First-principles data

r2SCAN on HSE06 geometries gives the B-Sc pair (B_Ga–Sc_Ga) in wurtzite GaN (charge +1, spin 1/2, about Cs symmetry, nucleus: Ga with 4 N at 1.94 to 1.95 Å, 3.49 Å from the atom with the most spin) a quadrupole coupling eQVzz/h of ⁶⁹Ga of 1.87 MHz and a net spin on the atom (in its Voronoi cell) of -0.002 electrons.

r2SCAN on HSE06 geometries predicts that the C-Fe pair (C_O–Fe_Ga) in monoclinic Ga2O3 (charge +3, spin 2, on the Ga site with 6 O at a mean 2.00 Å and the O site with 3 Ga at a mean 1.87 Å, about Cs symmetry, nucleus: Ga with 4 O at 1.79 to 1.92 Å, 2.8 Å from the atom with the most spin, mean of 2 alike) has a quadrupole coupling eQVzz/h of ⁶⁹Ga of 34.6 MHz and a net spin on the atom (in its Voronoi cell) of 0.000 electrons.